DFT results

Crystal; Space group; System; Functional; Remark; Result
tetragonal MgGa2GeN4; I-4, #82; -; PBE0@PBE; -; theoretical smallest direct gap 3.910 eV
monoclinic RbAuBr3; C2/m, #12; -; PBE; -; energy of formation -0.95 eV per atom
B2 GdZn; -; -; CHGNet 0.3.0 (machine-learned potential); without LO-TO splitting; top optical phonon 94 cm⁻¹
hexagonal Co5Cu3; P-6m2, #187; -1.2% biaxial strain in the (0001) plane; AM05; -; net moment 1.01 μB per atom
rhombohedral Pb3HgS4; R-3m, #166; -; PET-OMat-S (machine-learned potential); -; volume 25.6 Å³ per atom
tetragonal BaFe2PbO6; P4/mmm, #123; -2.4% biaxial strain in the (001) plane; RPBE; -; theoretical band gap 0.00 eV
Ta2CrN3; Immm; -; SevenNet-l3i5 (machine-learned potential); -; energy of formation -0.73 eV per atom
Sc2InGaO6; R3; -1.2% biaxial strain in the (0001) plane; PBEsol; -; strain normal to the (0001) plane 1.191 %